Simulation summary

α-GeTe(11-20) surface in #160, 10.4 Å film by LAK => valence band maximum below the vacuum level 4.81 eV
ordered BiSbTe2.5Se0.5 in #8, nanosheet, 1 layer by LDA (remark: doubtful) => valence band maximum below the vacuum level 5.45 eV
Cd2ZnS2Se(010) surface in #44, 18.2 Å film by GGA-PBEsol => valence band maximum below the vacuum level 5.72 eV
GaAlNP in R3m, (11-20) surface, 3.5 Å film by GGA-PBE => valence band maximum below the vacuum level 5.84 eV
Hg2P3Cl(001) surface in #15, 7.5 Å film by GGA-PBEsol (remark: doubtful: a missing or small moment may come from starting with too little spin, or none) => valence band maximum below the vacuum level 5.29 eV
BAlP2(11-20) surface in #160, 8.8 Å film by GGA-PBEsol => valence band maximum below the vacuum level 5.11 eV
In6TeSe2S3 in #8, nanosheet, 1 layer by PBE+D4 (remark: doubtful) => valence band maximum below the vacuum level 6.13 eV
12R-PbI2, nanosheet, 1 layer by LDA => valence band maximum below the vacuum level 6.57 eV
MgZn2S3, (010) film, about 12 Å thick ({110} on the underlying cubic axes), with Te for the outermost S by r²SCAN => valence band maximum below the vacuum level 4.71 eV
GaAlO3(11-20) surface in #148, 7.3 Å film by GGA-PBEsol => valence band maximum below the vacuum level 7.07 eV
Janus PtSSe in #156, nanosheet, 1 layer by LDA (remark: doubtful) => valence band maximum below the vacuum level 6.53 eV
CaZnBiF(100) surface in #129, 8.4 Å film by PBEsol+D3(BJ) => valence band maximum below the vacuum level 2.77 eV